According to r²SCAN molecular dynamics, the recoil ejection of O from the surface of fluorinated monoclinic HfO2(001), with 7.6 bridging F per nm² (1.06 nm² slab at 0 K, O launched at 12.16 eV along the outward normal from 1.71 Å below the top atom, 3 bonds to substrate Hf, single run) has a sphere-integrated magnetic moment on the O after 4.51 fs of 0.00 Bohr magnetons, a sphere-integrated magnetic moment on the O after 9.29 fs of 0.00 Bohr magnetons, a sphere-integrated magnetic moment on the O after 13.69 fs of 0.00 Bohr magnetons, a sphere-integrated magnetic moment on the O after 19.94 fs of 0.67 Bohr magnetons, a sphere-integrated magnetic moment on the O after 27.4 fs of 0.95 Bohr magnetons and a sphere-integrated magnetic moment on the O after 34.73 fs of 1.05 Bohr magnetons.